Simulation summary

With r2SCAN+U shifted to the HSE06 gap, we obtain for Ba6Mn5O15 in R32 a refractive index at 589 nm (across c) of 2.16 and a refractive index at 589 nm (along c) of 2.34. With r2SCAN+U shifted to the HSE06 gap, we obtain for Mg3Co2O7 in Cmc21 a refractive index at 589 nm (along a) of 3.37, a refractive index at 589 nm (along b) of 3.71 and a refractive index at 589 nm (along c) of 3.74. Calculations on C6H8F5NS in P-1 with r2SCAN+rVV10 shifted to the HSE06 gap yield a refractive index at 589 nm (at 36° from c) of 1.49, a refractive index at 589 nm (at 54° from c) of 1.71 and a refractive index at 589 nm (at 38° from a) of 1.77. Calculations on C13H14BrN3O2 in P-1 with r2SCAN+rVV10 shifted to the HSE06 gap yield a refractive index at 589 nm (at 36° from a) of 1.57, a refractive index at 589 nm (at 33° from b) of 1.79 and a refractive index at 589 nm (at 37° from c) of 1.93. With r2SCAN shifted to the HSE06 gap, we obtain for Cu4(NH3)(CN2)2 in P63mc a refractive index at 589 nm (across c) of 2.36 and a refractive index at 589 nm (along c) of 2.56. With r2SCAN shifted to the HSE06 gap, we obtain for Ca2Mg2As3 in C2/m a refractive index at 589 nm (at 22° from a) of 3.21, a refractive index at 589 nm (along b) of 3.25 and a refractive index at 589 nm (at 58° from c) of 3.82. With r2SCAN+rVV10 shifted to the HSE06 gap, we obtain for Cl2GeIK in P21/m a refractive index at 589 nm (perpendicular to the ab plane) of 1.90, a refractive index at 589 nm (along b) of 1.98 and a refractive index at 589 nm (along a) of 2.77. With r2SCAN shifted to the HSE06 gap, we obtain for NaNb3O8 in Ibam a refractive index at 589 nm (along a) of 2.39, a refractive index at 589 nm (along b) of 2.40 and a refractive index at 589 nm (along c) of 2.31.